Relaxed structures from a DFT study of W substituting for Sc at the Σ11 (113)[1-10] symmetric tilt grain boundary in L12 Al3Sc

They can include metastable forms and reference structures, such as a clean host or a free molecule. Learned potentials proposed many of the starting structures, and made any amorphous part.

A bicrystal and its third vector (Al132Sc43W), relaxed in r2SCAN:
176
Lattice="11.5587 0 0.0002 -2.8897 9.5839 0.0068 0.0005 0.0197 27.6437" pbc="T T T"
Al -0.01 2.576 1.354
Al 2.898 2.576 1.354
Al 5.768 2.578 1.354
Al 8.678 2.577 1.353
Al 1.444 7.408 1.387
Al 7.222 7.409 1.384
Sc -1.445 7.4 1.474
Sc 4.332 7.4 1.47
Sc 4.333 0.417 2.615
Sc 10.113 0.418 2.614
Al 1.444 0.469 2.559
Al 7.223 0.47 2.559
Al 0.008 5.194 2.554
Al 2.879 5.196 2.554
Al 5.787 5.195 2.551
Al 8.66 5.193 2.553
Sc 1.442 3.052 3.838
Al 4.333 3.053 3.808
Sc 7.224 3.053 3.837
Al 10.113 3.053 3.812
Al 0 7.847 3.853
Al 2.888 7.848 3.851
Al 5.778 7.849 3.85
Al 8.667 7.848 3.853
Sc -1.446 5.663 5.044
Sc 4.333 5.665 5.039
Al 0.001 0.876 5.071
Al 2.884 0.877 5.069
Al 5.783 0.877 5.069
Al 8.665 0.877 5.07
Al 1.442 5.667 5.055
Al 7.224 5.668 5.05
Al -0.002 3.492 6.309
Al 2.888 3.494 6.3
Al 5.777 3.493 6.3
Al 8.67 3.492 6.309
Al -1.447 8.274 6.315
Sc 1.444 8.281 6.307
Al 4.334 8.276 6.31
Sc 7.223 8.279 6.306
Sc 1.448 1.308 7.545
Al 4.332 1.312 7.528
Sc 7.218 1.309 7.548
Al 10.113 1.315 7.539
Al 0 6.094 7.543
Al 2.888 6.094 7.533
Al 5.776 6.093 7.531
Al 8.67 6.096 7.54
Al 1.443 3.922 8.789
Sc 4.333 3.934 8.773
Al 7.223 3.917 8.791
Sc 10.112 3.924 8.813
Al 0.003 8.712 8.766
Al 2.881 8.713 8.768
Al 5.786 8.71 8.771
Al 8.663 8.71 8.771
Al 5.765 1.75 9.987
Al 0.017 1.754 9.995
Al 2.898 1.752 9.985
Al 8.651 1.753 9.996
Al -1.444 6.535 10.029
Sc 1.458 6.54 10.017
Al 4.331 6.523 10.041
Sc 7.208 6.516 10.008
Sc -1.443 9.179 11.21
Sc 4.332 9.173 11.211
Al 2.921 4.339 11.3
Al 5.743 4.337 11.303
Al 0.039 4.382 11.277
Al 8.632 4.381 11.281
Al 7.221 9.128 11.264
Al 1.447 9.162 11.298
W 4.332 2.135 12.196
Sc 10.113 2.2 12.361
Al 1.551 2.179 12.504
Al 7.115 2.179 12.507
Al 0.008 7.037 12.479
Al 2.908 7.019 12.481
Al 5.75 6.998 12.47
Al 8.671 7.019 12.465
Al 0.053 0.055 13.809
Al 2.884 0.059 13.771
Al 5.788 0.058 13.77
Al 8.613 0.054 13.808
Sc 1.438 4.781 13.823
Al 4.334 4.833 13.774
Sc 7.234 4.787 13.828
Al -1.443 4.901 13.821
Sc 4.337 2.231 15.129
Al -0.014 7.037 15.174
Al 2.893 7.037 15.167
Al 5.769 7.054 15.16
Al 8.695 7.053 15.167
Al 1.419 2.243 15.254
Al 7.256 2.238 15.254
Sc 10.116 2.222 15.291
Al 2.896 4.427 16.341
Al 5.777 4.427 16.342
Al 1.447 9.17 16.323
Al 0.001 4.438 16.372
Al 8.672 4.436 16.37
Sc -1.434 9.219 16.414
Sc 4.327 9.215 16.412
Al 7.226 9.153 16.371
Al 2.908 1.787 17.631
Al 5.766 1.786 17.631
Al -1.442 6.581 17.627
Sc 1.449 6.582 17.633
Al 4.335 6.572 17.612
Sc 7.223 6.571 17.634
Al 0.001 1.779 17.665
Al 8.669 1.779 17.664
Al 1.448 3.958 18.844
Sc 4.337 3.969 18.846
Al 7.223 3.956 18.848
Sc 10.114 3.962 18.852
Al 0.006 8.761 18.863
Al 2.886 8.761 18.862
Al 5.783 8.754 18.867
Al 8.669 8.755 18.868
Sc 7.222 1.348 20.104
Sc 1.45 1.351 20.104
Al 4.337 1.36 20.106
Al 10.115 1.356 20.125
Al 0.002 6.136 20.108
Al 2.89 6.134 20.104
Al 5.782 6.132 20.105
Al 8.67 6.134 20.109
Al 0.002 3.537 21.339
Al 2.89 3.537 21.336
Al 5.782 3.535 21.337
Al 8.668 3.536 21.34
Al -1.443 8.314 21.327
Sc 1.447 8.326 21.329
Al 4.335 8.316 21.328
Sc 7.225 8.32 21.338
Al 0.005 0.916 22.574
Al 2.89 0.918 22.573
Al 5.783 0.917 22.573
Al 8.666 0.916 22.575
Sc -1.444 5.705 22.604
Al 1.446 5.711 22.592
Sc 4.336 5.706 22.599
Al 7.225 5.707 22.595
Sc 1.447 3.093 23.806
Al 4.336 3.095 23.832
Sc 7.225 3.092 23.807
Al 10.115 3.092 23.833
Al 0.003 7.889 23.789
Al 2.89 7.888 23.789
Al 5.78 7.889 23.791
Al 8.67 7.89 23.792
Sc 4.334 0.458 25.029
Sc 10.115 0.456 25.028
Al 1.446 0.509 25.084
Al 7.225 0.509 25.082
Al 0.012 5.235 25.09
Al 2.88 5.237 25.088
Al 5.79 5.235 25.089
Al 8.66 5.234 25.09
Sc -1.442 7.44 26.171
Sc 4.336 7.442 26.172
Al -0.007 2.617 26.288
Al 2.9 2.618 26.289
Al 5.769 2.618 26.288
Al 8.679 2.617 26.289
Al 1.447 7.448 26.259
Al 7.225 7.449 26.258
Al 4.334 4.73 27.643
Al 10.114 4.731 27.644
Sc 1.445 4.858 27.643
Sc 7.224 4.858 27.643
Al 0.031 9.59 27.644
Al 2.858 9.59 27.643
Al 5.812 9.592 27.644
Al 8.639 9.59 27.644
